DFT results

a-Bi0.15Nb0.15Zr0.06Te0.64O2; r2SCAN+rVV10 (remark: a learned potential made the glass); mass density (ρ) 5.802 g/cc; elastic modulus 47.9 GPa; mean coordination of the cations 4.63; avg. bond length 2.045 Å; formation energy per atom -1.60 eV atom⁻¹
a-Si0.66B0.19Zr0.15O1.9; r2SCAN+rVV10 (remark: a learned potential made the glass); mass density (ρ) 2.643 g/cc; elastic modulus 60.3 GPa; mean coordination of the cations 4.05; avg. bond length 1.670 Å; formation energy per atom -2.98 eV atom⁻¹
a-Zn0.67W0.2In0.07Sn0.06O1.5; r2SCAN+rVV10 (remark: a learned potential made the glass); mass density (ρ) 5.994 g/cc; elastic modulus 74.4 GPa; mean coordination of the cations 4.58; avg. bond length 1.971 Å; formation energy per atom -1.81 eV atom⁻¹
a-Sn0.64In0.36Ox; r2SCAN+rVV10 (remark: a learned potential made the glass); mass density (ρ) 6.604 g/cc; elastic modulus 113 GPa; mean coordination of the cations 5.83; avg. bond length 2.100 Å; formation energy per atom -1.75 eV atom⁻¹